{"formula": "LiSbS2", "sg": "P21/m", "xc": "r2SCAN+rVV10", "density [g/cc]": 3.55, "energy above the convex hull of competing phases [meV atom⁻¹]": 55, "E_coh per atom [eV per atom]": 3.38}
{"formula": "Sn12As2P7", "sg": "P3m1", "xc": "r²SCAN", "density [g/cc]": 5.98, "E_coh per atom [eV per atom]": 3.27, "DOS at E_F [per eV per atom]": 0.296}
{"formula": "CsI2Br", "sg": "R3m", "xc": "HSE", "calculated minimum direct energy gap [eV]": 2.91}
{"formula": "Ca2Au2PbBi", "sg": "P3m1", "xc": "r²SCAN", "volume [Å³ per atom]": 26.0}
{"formula": "TlAsTe2", "sg": "R-3m", "xc": "r²SCAN", "formation energy from the elements [eV per atom]": -0.12}
{"formula": "RhIr6Pt", "sg": "Fm-3m", "xc": "r²SCAN", "density [g/cc]": 21.12, "energy above the convex hull of competing phases [meV atom⁻¹]": 63, "E_coh per atom [eV per atom]": 6.68, "DOS at E_F [per eV per atom]": 1.08}
{"formula": "PbTm2Se4", "sg": "Pnma", "case": "temperature: 300", "xc": "r2SCAN+rVV10", "lattice contribution to the thermal conductivity at 300 K, maximized over direction (Boltzmann equation, r2SCAN functional) [W/m-K]": 1.00, "isotopically pure average lattice thermal conductivity at 300 K (r2SCAN, BTE) [W/m-K]": 0.67, "four-phonon (4ph) share of scattering among the phonons responsible for heat transport at 300 K from the Peierls–Boltzmann equation in r2SCAN [%]": 20, "cutoff MFP giving half of the total lattice thermal conductivity at 300 K by the BTE with the r2SCAN meta-GGA [nm]": 4.1}
{"formula": "potassium orthovanadate", "sg": "I-42m", "xc": "r²SCAN", "remark": "without LO-TO splitting", "ω_max(Γ) [cm-1]": 828}
{"formula": "MoBeB", "sg": "I41md", "xc": "r²SCAN", "density [g/cc]": 6.89, "energy above the convex hull of competing phases [meV atom⁻¹]": 36, "E_coh per atom [eV per atom]": 5.57, "DOS at E_F [per eV per atom]": 0.37}
{"formula": "CsTl2BiF6", "sg": "Pmmm", "xc": "HSE", "total magnetic moment per atom [μB per atom]": 0.00}
{"formula": "NaCdP", "sg": "P63/mmc", "xc": "r²SCAN", "density [g/cc]": 4.07}
{"formula": "LiBa2Bi2Sb", "sg": "I4mm", "xc": "r2SCAN+rVV10, for the best-conducting or the mean polarisation", "E_pl of the lowest plasmon mode (best-conducting or average polarization) [eV]": 11.05}